Computed values

Task: estimate the GGA-PBEsol result for AuRhIn2 in P4/mmm.
Answer: bulk modulus B_0 137 GPa

Q: What does PET-OMAD-S (machine-learned potential) give for AlBiSZn in R3m?
A: The bulk modulus B_0 is 49 GPa.

Q: What does PET-OMat-S (machine-learned potential) give for Sr4Sn2Si3Ge in Cm?
A: The bulk modulus B_0 is 39 GPa.

Task: estimate the GGA-PBEsol result for Co₄FeNi in P3m1.
Answer: bulk modulus B_0 217 GPa

Q: What does MACE-MPA-0 (machine-learned potential) give for Cu2Lu2STe3 in C2?
A: The bulk modulus B_0 is 44 GPa.

Task: estimate the GGA-PBEsol result for NSc₃Zn in Pm3̄m.
Answer: bulk modulus B_0 113 GPa

Task: estimate the GGA-PBEsol result for SrZn2PbTeSe3 in Pm.
Answer: bulk modulus B_0 43 GPa

Task: estimate the HSEsol result for Ag₂CdPbTe₄ in I4̄2m.
Answer: bulk modulus B_0 44 GPa